Simulation summary

crystal, symmetry, theory, electronic density of states near the Fermi level (within about 0.2 eV) [states/eV per atom]
hexagonal CuAl6Ge2, P-62m, LDA, 0.380